Ta$_{3}$Ru (P4/mmm) by OFR2 (remark: doubtful: it includes the strain energy of another functional's geometry) => formation energy -0.27 eV per atom
CsSnH$_{2}$Br (Cm) by PBEsol+D3 => lowest optical phonon at the zone centre (negative if imaginary) 49.01 cm⁻¹
Sn2PtTe6 (P-3m1) by rVV10 (remark: doubtful) => density of states within about 0.2 eV of the Fermi level 0.625 states/eV per atom
Ga$_{4}$NP$_{3}$ (Pmm2) by DFT (LDA) => volume 17.3 Å³ per atom